CoCl adsorbed on a silicon-terminated CoSi₂(111) slab precovered with 6.3 iodine atoms per nm², 1.12 nm² cell by rev-vdW-DF2 (remark: the layer has a lower arrangement that the search missed) -> nearest-neighbour Co_ads–Si_surf distance 2.22 Å, shortest Co(adsorbate)–Co(surface) bond length 2.59 Å, nearest-neighbour Cl_ads–Si_surf distance 2.27 Å, adsorbate Co–Cl bond length 2.36 Å